Computed values

GGA-PBE run on Ge2SeSn2Te3 (Cm, no. 8) finished: lowest optical phonon frequency at Γ (imaginary shown as negative) = 37.97 cm⁻¹
GGA-PBEsol run on CdMg2S5Zn2 (R3m, no. 160) finished: lowest optical phonon frequency at Γ (imaginary shown as negative) = 37.80 cm⁻¹
rVV10 run on MoO6W (Pm, no. 6) finished: lowest optical phonon frequency at Γ (imaginary shown as negative) = 81.20 cm⁻¹
GGA-PBE run on GaAl4As4Sb (R3m) finished: lowest optical phonon frequency at Γ (imaginary shown as negative) = 42.21 cm⁻¹
PET-OMat-S (machine-learned potential) run on F4FeNi (Cmmm, no. 65) finished: lowest optical phonon frequency at Γ (imaginary shown as negative) = 75.17 cm⁻¹
PET-MAD-S 1.6+D3(BJ) (machine-learned potential) run on AlInN5Sc3 (Cm, no. 8) finished: lowest optical phonon frequency at Γ (imaginary shown as negative) = -94.07 cm⁻¹
GGA-PBE run on GaInS3 (R3c, no. 161) finished: lowest optical phonon frequency at Γ (imaginary shown as negative) = 61.71 cm⁻¹
optB88-vdW run on GeBiSbTe4 (R3m) finished: lowest optical phonon frequency at Γ (imaginary shown as negative) = 31.91 cm⁻¹
PET-OMat-S (machine-learned potential) run on AlCuNi2 (Pmm2, no. 25) finished: lowest optical phonon frequency at Γ (imaginary shown as negative) = 136.4 cm⁻¹
GGA-PBEsol run on PdNiSi2 (Pmn21) finished: lowest optical phonon frequency at Γ (imaginary shown as negative) = 110.5 cm⁻¹
PET-MAD-S 1.6 (machine-learned potential) run on Ge6NbTa2 (C222, no. 21) finished: lowest optical phonon frequency at Γ (imaginary shown as negative) = 112.5 cm⁻¹
SevenNet-0 (machine-learned potential) run on Nb5CN4 (I4/m) finished: lowest optical phonon frequency at Γ (imaginary shown as negative) = -73.57 cm⁻¹